DFT results

Q: What does RPBE ΔSCF on r²SCAN+rVV10 geometries give for a surface Ru atom (bonded to 6 Al and 4 Ru, and to O of the adsorbate; level with the adsorbate-free surface's top heavy atom) beside intact adsorbed EtCOOH on bare RuAl(110) (coverage 1.00 per nm²) (remark: its lab check passed, but had no case like this)?
A: The ruthenium 3d5/2 core-electron binding energy shift (ΔCEBE) from the same level in the substrate is 0.00 eV.